Calculated properties

[HSE06+D3(BJ)] TiSOCl6 (P-1, no. 2), at 2 GPa: calculated smallest direct gap = 3.605 eV
[hybrid DFT (HSE06)] ordered Ga0.25Al0.75Sb0.25As0.75 (P3m1, no. 156), biaxial ε∥ = +1.2%, (0001) plane: calculated smallest direct gap = 0.622 eV, energy relative to the unstrained cell = 3.317 meV/atom, mean in-plane stress, positive in tension = 1.807 GPa
[HSE06+D3] C6H3I3 (P2_12_12_1, no. 19), at 6 GPa: calculated smallest direct gap = 3.492 eV
[B3LYP] PbMgZnSe3 (P3m1, no. 156), with the lattice vectors of PbCdZnSe3: calculated smallest direct gap = 2.543 eV
[TASK] K3WO4F (P-43m): calculated smallest direct gap = 6.407 eV
[SCAN] La2YIn3Te6 (C2/m, no. 12): calculated smallest direct gap = 1.115 eV
[HSEsol] C6H9NO4S (P21/c), at 2 GPa: calculated smallest direct gap = 4.827 eV
[hybrid DFT (HSE06)] K2CdGe (Cmcm, no. 63): calculated smallest direct gap = 0.731 eV
[hybrid DFT (HSE06)] B7PAs2Sb4 (R3m, no. 160): calculated smallest direct gap = 1.632 eV
[hybrid DFT (HSE06)] NiAs-type baria, biaxial ε∥ = -1%, (10-10) plane: calculated smallest direct gap = 3.838 eV, energy relative to the unstrained cell = 1.930 meV/atom, mean in-plane stress, positive in tension = -1.411 GPa; vs experimental value: unstrained BaO (NaCl type, Fm-3m): smallest direct gap 3.98 eV (single crystal, 2 K, direct gap at X point)
[OFR2] NaLi3Au4Br8 (R-3m): calculated smallest direct gap = 2.850 eV
[DFT (PBEsol)] LaInS2 (R-3m, no. 166): calculated smallest direct gap = 1.771 eV
[r²SCAN+D3(BJ)] C10H6I6N2O2 (P-1, no. 2): calculated smallest direct gap = 1.727 eV
[r²SCAN+rVV10] PdSiSe3 (C2/m, no. 12), [100] axis strained uniaxially by -2%: calculated smallest direct gap = 1.383 eV
[DFT (LDA)] Ge7Si (P-4m2) (remark: doubtful: the gap is so narrow that the bands may be crossed or inverted): calculated smallest direct gap = 0.163 eV
[r²SCANh] ordered Cd0.8Zn0.2Se0.2Te0.8 (I-4m2, no. 119): calculated smallest direct gap = 1.676 eV
[hybrid DFT (HSE06)] Ruddlesden-Popper Ba2ZrO4 (I4/mmm), +1% uniaxial strain along [001]: calculated smallest direct gap = 4.865 eV, median energy of the optical transitions = 10.33 eV, energy relative to the unstrained cell = 0.705 meV/atom, uniaxial stress, positive in tension = 1.561 GPa
[hybrid DFT (HSE06)] B5AlN4P2 (R3): calculated smallest direct gap = 3.636 eV, median energy of the optical transitions = 8.229 eV
[DD-r²SCANH] SnGeSi2O8 (Pm): calculated smallest direct gap = 5.610 eV
[DD-PBE0] AgHf2N3 (P-3m1, no. 164), with the lattice vectors of NaHf2N3: calculated smallest direct gap = 2.738 eV
[M06-SX] ordered Cd0.75Mg0.125Zn0.125S0.75Se0.25 (Fmm2, no. 42), biaxial ε∥ = +3.6%, (010) plane: calculated smallest direct gap = 1.812 eV
[hybrid DFT (HSE06)] calcium scandium oxide (CaSc2O4) (Pnma, no. 62), +5.4% shear, axes [100] and [010]: calculated smallest direct gap = 5.220 eV
[DFT (r2SCAN)] Rb4ZnCdGeSn (Cm): calculated smallest direct gap = 0.613 eV
[r²SCAN0] Rb3ReO4 (Imm2), +2.4% uniaxial strain along [001]: calculated smallest direct gap = 4.186 eV, median energy of the optical transitions = 10.02 eV